DFT results

[hybrid DFT (HSE06)] SbTe5 (P2/m, No. 10), +1% (001) biaxial strain: lowest optical-branch frequency at the BZ center (negative for an imaginary mode) = -67.87 1/cm
[DFT (PBEsol)] BaPtCuGe2 (I-4m2): lowest optical-branch frequency at the BZ center (negative for an imaginary mode) = -35.35 1/cm